Computed values

A neutral palladium monovacancy (site 3 of 4) in Pd6MoTi (Pmm2) (32 atoms per supercell) was studied in r2SCAN+SOC, where its density of states within about 0.4 eV of the Fermi energy equals 0.655 states/eV per atom.
Substitutional bismuth on the germanium site (site 3 of 6) in SnSi3CGe3 (Pm) (1 out of 12) was studied in DFT-r2SCAN, where its density of states within about 0.4 eV of the Fermi energy equals 0.093 states/eV per atom.